The (101) face of L10 PtZn (No. 123) was studied in r2SCAN, where its work function equals 5.02 eV.
The (001) surface of Ni5AlP (P4/mmm) (no spin) was studied in r2SCAN, where its work function equals 5.32 eV.
The (111) face of VReSi4 (No. 65) was studied in r2SCAN, where its work function equals 5.05 eV.
Within PBEsol, the (01-13) face of Co3Ir2Zn2Ga4 (No. 164) (non-spin-polarized) is found to have a work function of 4.90 eV.
The (0001) face of Nb3C2S2 (No. 164) was studied in r2SCAN, where its work function equals 6.17 eV.
The (101) surface of K3Au2In5 (Ibam) was studied in r2SCAN, where its work function equals 2.91 eV.
The (001) face of Na2CuAl4Si2 (No. 139) was studied in r2SCAN, where its work function equals 2.25 eV.
Within r2SCAN, the (10-11) face of V5Mn4Fe2 (No. 166) is found to have a work function of 3.77 eV.